[DFT-PBEsol] MgAu2Al (space group Fm-3m): density of states N(E) averaged over approximately EF ± 0.2 eV = 0.258 states/eV per atom, mean Fermi speed = 13.37 10⁵ m/s
[rev-vdW-DF2] GaIn2SSe2 (space group P3m1): electron effective mass = 0.08 mₑ
[rVV10] C50H60N4S2 (space group P-1) (remark: doubtful: the cell isn't fully relaxed): lowest optical-branch frequency at the BZ center (negative for an imaginary mode) = 28.43 1/cm
[DFT-r2SCAN] CaCoGe (space group P4/nmm): a = 4.026 Å, lattice parameter c = 6.905 Å, mass per unit volume = 5.093 g/cm^3, ⟨dNN⟩ = 2.580 Å, shortest Ge nearest-neighbour distance = 2.377 Å, longest Ge–X distance (X = first-shell neighbor) = 2.377 Å
[AM05] B2NbV (space group P-1) (remark: doubtful: it includes the strain energy of another functional's geometry): total energy with respect to the Amm2-ordered phase = 14.62 meV per atom
[DFT-r2SCAN] CuLa2NiSi4 (space group Amm2), +2.4% biaxial strain in the (001) plane, other dimensions held: density of states N(E) averaged over approximately EF ± 0.2 eV = 0.289 states/eV per atom, energy relative to the unstrained structure = 14.69 meV per atom, avg. in-plane stress (+ = tension) = 5.068 GPa
[LAK] B2GaIn2N5 (space group R3m): electron effective mass = 0.22 mₑ
[DFT-r2SCAN] Ge5S2SeTe2 (space group I4mm): a = 4.049 Å, lattice parameter c = 29.30 Å, mass per unit volume = 5.264 g/cm^3, ⟨dNN⟩ = 2.571 Å
[SevenNet-l3i5 (machine-learned potential)] AgCrZr2 (space group P4/mmm): cell volume per atom = 18.5 Å³/atom
[MS1] Mn3Co4 (space group I4mm): magnetization M = 2.56 μ_B/atom
[DFT-HSE06] chalcopyrite lithium indium diselenide: electron effective mass = 0.24 mₑ
[DFT-HSE06] Co2Mg3Y (space group P6/mmm): elastic constant C44 = 47.65 GPa, largest local magnetic moment (spin contribution) = 1.910 μ_B
[r2SCAN+rVV10] In2Pt4Sb2Ti3Zr (space group C2) (remark: doubtful: it includes the strain energy of another functional's geometry): E_form = -0.92 eV atom⁻¹
[DFT-HSE06] CdHg3Mg4S2Se6 (space group Cm), +2% uniaxial strain along [010]: calculated minimum direct band gap = 1.143 eV, energy relative to the unstrained structure = 1.578 meV per atom, σ (uniaxial, tension positive) = 0.922 GPa
[DFT-HSE06] CdHgMg2Se4 (space group I-42m): calculated energy band gap = 1.96 eV
[rVV10] C8H6N2O2Te4 (space group P-1), at 8 GPa: density of states N(E) averaged over approximately EF ± 0.4 eV = 0.058 states/eV per atom
[DFT-PBEsol] Cu2H3O10S2Tl (space group C2/m): E_form = -1.14 eV atom⁻¹
[DFT-HSE06] ordered Rb0.4Na0.6Br (space group C2/m), +1% uniaxial strain along [001], other dimensions held: calculated energy band gap = 5.17 eV
[SevenNet-l3i5 (machine-learned potential)] CoTi4Zr (space group P4/mmm) (remark: without LO-TO splitting): ω_max(Γ) = 250 1/cm
[HSEsol] FeO6Sc2Sr (space group R-3): magnetization M = 0.20 μ_B/atom
[HSEsol] Co4Ga3Al (space group R-3m), at 3 GPa: density of states N(E) averaged over approximately EF ± 0.2 eV = 0.241 states/eV per atom
[DFT-HSE06] CdN2Si (space group I-42d), -2.4% biaxial strain in the (001) plane: electron effective mass = 0.34 mₑ
[r2SCAN+SOC] Ba5Ca2Sr3Zn2 (space group I4mm), I4mm order with 53% unlike pairs: density of states N(E) averaged over approximately EF ± 0.4 eV = 1.236 states/eV per atom
[DFT-HSE06] carbon diselenide (space group Cmce), at 1.5 GPa: calculated minimum direct band gap = 2.390 eV
[DFT-PBEsol] InNNi2Sc (space group P4/mmm): cell volume per atom = 13.3 Å³/atom
[DFT-r2SCAN] BaBi2 (space group Fd-3m): cell volume per atom = 36.7 Å³/atom
[DFT-PBEsol] Al2N3P2Sb3 (space group Cm) (remark: doubtful: the gap is so narrow that the bands may be crossed or inverted): calculated minimum direct band gap = 0.507 eV
[DFT-PBEsol] Co8Ga2InTi2Zn3 (space group I4/mmm): E_form = -0.27 eV atom⁻¹
[SevenNet-0 (machine-learned potential)] BaRuF6 (space group R-3m): isotropic shear modulus μ (Hill approximation) = 12.99 GPa, VRH-averaged elastic modulus E = 35.52 GPa, elastic constant C11 = 61.50 GPa, elastic constant C12 = 41.39 GPa, elastic constant C13 = 27.77 GPa, elastic constant C33 = 86.78 GPa
[HISS] CCr2In (space group R3m): density of states N(E) averaged over approximately EF ± 0.2 eV = 0.236 states/eV per atom, mean Fermi speed = 4.956 10⁵ m/s
[MS1] hcp manganese, at 10 GPa, started as hcp (remark: doubtful): mean Fermi speed = 3.161 10⁵ m/s
[WC] KLi4Rb3Te4 (space group I4mm): cell volume per atom = 31.2 Å³/atom